First-principles data

1. Si(100)-(2×1) passivated with one H per dimer atom (two per dimer), etch step (*Si)SiF3 + HF(g) + NH3(g) → *SiH + NH3(g) + SiF4(g) (HF breaking the last Si-Si back bond, with NH3 as the proton's relay; once the site has reacted with 2 HF), A = 1.18 nm² per surface cell: transition-state theory on ωB97M-V//r2SCAN+rVV10 with a CCSD(T) cluster correction (remark: r2SCAN+rVV10 missed its lab check on barriers; a higher saddle may lie on the way) log10 of the first-order rate constant in s⁻¹ for barrier crossing from an intermediate at 25 °C 3.2, log10 of the first-order rate constant in s⁻¹ for barrier crossing from an intermediate at 250 °C 7.6, log10 of the first-order rate constant in s⁻¹ for barrier crossing from an intermediate at 600 °C 9.9
2. Si(001)-(2×1) with all other surface sites capped by H, reaction Si3H8(g) → Si2H5* + SiH3* (dissociative adsorption) at neighbouring atoms of two dimers in one row (bare Ge and bare Ge), lateral cell area of 2.36 nm²: transition-state theory on rev-vdW-DF2//r2SCAN+rVV10 (remark: r2SCAN+rVV10 missed its lab check on barriers) log10 k (s⁻¹) for barrier crossing from the adsorbed state, 800 °C 9.9, log10 k (s⁻¹) for barrier crossing from the adsorbed state, 1000 °C 10.1
3. α-quartz SiO2(0001) with 9.7 Q2 silanols (OH groups) per nm², etch step (*O)2SiF(OH) + HF(g) + HF(g) → (*O)SiF2(OH) + *OH + HF(g) (HF breaking the Si-O back bond, with a second HF as the proton's relay), A = 1.44 nm² per surface cell: transition-state theory on rev-vdW-DF2//r2SCAN+rVV10 (remark: r2SCAN+rVV10 missed its lab check on barriers; a higher saddle may lie on the way; the saddle may be that of another motion) log10 k (k in s⁻¹) at 25 °C, starting from the adsorbed state -16.4, log10 k (k in s⁻¹) at 250 °C, starting from the adsorbed state -4.2, log10 k (k in s⁻¹) at 600 °C, starting from the adsorbed state 2.3